With DD-PBE0 on HSE06 geometries, we obtain for the F_i-F_i associate in bixbyite In2O3 (charge -1, spin 1/2, about C1 symmetry, nucleus: In with 1 F at 2.16 Å and 6 O at 2.16 to 2.26 Å, 2.16 Å from the atom with the most spin) a CQ(¹¹⁵In) of -108 MHz and a N↑ − N↓ in the atom's Voronoi cell of -0.005 electrons.